Calculations on an extra Re atom in amorphous W2N (relaxed from the largest voids, mean over sites) with RPBE on r²SCAN geometries (remark: the same calculation in r2SCAN missed its lab check; a learned potential made the glass; the glass settled further at some sites; single hops understate the barrier to diffusion) yield an energy barrier of the most facile single hop of 1.78 eV and an insertion energy at the transition state of the easiest hop, with respect to bulk Re of 2.79 eV.
Calculations on interstitially incorporated Ru in amorphous W39Si23N38 (geometry-optimized from the largest cavities, site average) with DFT-r2SCAN (remark: this method missed its lab check; a learned potential made the glass; the electronic state varies in some hops; the glass settled further at some sites; single hops understate the barrier to diffusion) yield an energy barrier of the most facile single hop of 1.84 eV and an insertion energy at the transition state of the easiest hop, with respect to bulk Ru of 2.18 eV.